According to DFT (r2SCAN), a (10-11) slab of PdSe (space group P6_3/mmc, hexagonal) has a work function of 5.3 eV.

At the DFT (r2SCAN) level, H16Ru3Sr5 (space group R3m, rhombohedral) shows a formation energy of -0.6 eV per atom.

According to r²SCAN+U, a (11-23) slab of Al4Mo2O9 (space group P-3c1, trigonal) has a surface energy of 1.9 J/m².

According to hybrid DFT (HSE06), As2NbO10V (space group P4/n, tetragonal) has a theoretical band gap of 3.5 eV.

According to r²SCAN+rVV10, SbSn4Te2 (space group R-3m, rhombohedral) has a density of 6.77 g/cm³, a cohesive energy of 3.18 eV/atom and a states at Fermi level of 0.53 per eV per atom.

At the r²SCAN+rVV10 level, Na2Ga4Th4N5 (space group P-3m1) shows a density of 7.24 g/cm³, an energy above competing phases of 212 meV/atom, a cohesive energy of 5.26 eV/atom and a states at Fermi level of 0.32 per eV per atom.

According to hybrid DFT (HSE06), LiSi4Te (space group P-3m1, trigonal) (remark: without spin-orbit coupling) has a theoretical band gap of 0.1 eV.

According to r²SCAN+rVV10, CdAl2SiSb4 (space group I-42m) has a magnetic moment of 0.0 μB per atom.